Calculated properties

Si, complex of a substitutional Au dopant and an interstitial H atom, M_tot = 2 μ_B at q = 0, M_tot = 1 μ_B at q = -1 by DFT (r2SCAN) (remark: the spin is unsure; such values missed their lab check) -> E_rel (q = 0, from the q = -1 geometry) 0.14 eV, E_rel (q = -1, from the q = 0 geometry) 0.13 eV